At the r2SCAN + transition-state theory with r2SCAN vibrations level, tetragonal Ta2Si (ditantalum silicide) (space group I4/mcm) (Si excess of 0.2 at.%) (remark: this method missed its lab check on diffusion in compounds; a lower path may exist) shows an activation energy for net-transport (non-tracer) diffusion of Si in the basal plane at 300 °C of 4.86 eV, a base-10 logarithm of the in-plane (basal) diffusion coefficient of Si for net transport rather than tracer motion, in cm²/s, at 100 °C of -71.0, a base-10 logarithm of the in-plane (basal) diffusion coefficient of Si for net transport rather than tracer motion, in cm²/s, at 300 °C of -48.1, a base-10 logarithm of the in-plane (basal) diffusion coefficient of Si for net transport rather than tracer motion, in cm²/s, at 400 °C of -41.8, a D_0,⟂c(Si), net-transport diffusion coefficient, not tracer of 4e-06 cm²/s and an activation volume of the non-tracer, net-transport diffusivity of Si within the ab plane of 1.23 atomic volumes. According to r2SCAN-D4//PBE0-D3(BJ), the gas-phase reaction Sn(Me-amd)2 + H2O → Sn(OH)(Me-amd) + HMe-amd (Me-amd: N,N'-dimethylacetamidinato) (remark: not checked against measurements) has a 298 K reaction enthalpy of 9.9 kJ/mol. At the DFT-HSE06 level, N_Al in AlN (aluminum nitride) (charge -1, spin 1/2, about Cs symmetry, nucleus: Al with 4 N at 1.87 to 1.95 Å, 2.33 Å from the atom with the most spin, mean of 2 alike) (remark: the isotropic part lacks core polarization) shows an aluminum-27 A-tensor principal value closest to zero of 9.89 MHz, a ²⁷Al principal hyperfine constant A_ii (middle in magnitude) of 10.7 MHz and a largest-magnitude principal component of A(²⁷Al) of 15.4 MHz. According to HSE06 on r2SCAN geometries, the metal with the most spin at an O vacancy (charge +1) in amorphous In-Ga oxide (In:Ga = 2:1) (remark: not checked against measurements; a learned potential made the glass; this method's Ga and In couplings were 30 to 70% too small in two measured radicals; the isotropic part lacks core polarization; such forms are almost never the stable ones; most sites may ionize in a larger cell) has an isotropic ⁶⁹Ga hyperfine coupling (mean over 6 sites where that is Ga) of 1759 MHz, an isotropic ⁶⁹Ga hyperfine coupling (lowest of 6 sites where that is Ga) of 1134 MHz, an isotropic ⁶⁹Ga hyperfine coupling (highest of 6 sites where that is Ga) of 2607 MHz and a scatter (1σ) of the isotropic ⁶⁹Ga hyperfine coupling (over 6 sites where that is Ga) of 584 MHz. According to HSE06 on r2SCAN+rVV10 geometries, the polar Pca2₁ phase of HfO2 with 6.25 cat.% Y and compensating vacancies on 1.56% of O sites (stress-free, one Hf30Y2O63 SQS, homogeneous ferroelectric reversal along the tetragonal-mediated path) (remark: not checked against measurements; the tetragonal structure is distorted) has a switching barrier E_b of 61.0 meV per formula unit. At the DFT-r2SCAN level, the 32 In atoms in amorphous indium gallium zinc oxide with an atomic ratio of In:Ga:Zn = 4:2:3 (non-defective cell, melt-quench realization 2) (remark: not checked against measurements; a learned potential made the glass) shows a mean initial-state 1s binding energy of the 14 In atoms bound to 5 O minus that of all In atoms of 0.15 eV and a mean initial-state 1s binding energy of the 16 In atoms bound to 6 O minus that of all In atoms of -0.12 eV. At the transition-state theory on r2SCAN+rVV10 level, the reaction CoCp2 → C10H9Co* + H* (by C-H scission; CoCp2 = bis(cyclopentadienyl)cobalt) at a full inhibitor layer of aniline (bound by aniline → C6H6N* + ½ H2; 5.4 per nm²), less one molecule per cell, on bare Cu(111) surface (supercell area 1.48 nm², p_gas = 10 Pa) (remark: not checked against measurements; a higher saddle may lie on the way; an unconfirmed saddle; with estimated vibrations) shows an E_a(from adsorbed state, 250 °C) in the Arrhenius rate law of 2.92 eV, a log10(A / s⁻¹) for the reaction from the adsorbed state at 250 °C of 11.2, a log10 of the forward rate constant from the adsorbed state (s⁻¹) at 250 °C of -16.9, a log10 of the back-reaction rate constant in s⁻¹ at 250 °C of 7.7 and a log10 of the fraction of impinging molecules that react at 250 °C of -27.2. According to LAK on r2SCAN geometries, an O atom (bonded to 1 Ga and 3 Zn; 3.03 Å from the defect) at interstitial H (charge -1; as a hydroxyl; nearest metals Zn at 2.4 Å, Zn at 2.4 Å, In at 2.6 Å, Zn at 2.7 Å and Zn at 2.7 Å) in amorphous indium gallium zinc oxide with an atomic ratio of In:Ga:Zn = 1:3:6 (remark: such values missed their lab check; a learned potential made the glass; metals trap two of the electrons, and in HSE06 such forms are almost never as stable as charge +1) has a nuclear quadrupole coupling constant C_Q of ¹⁷O of 2.45 MHz.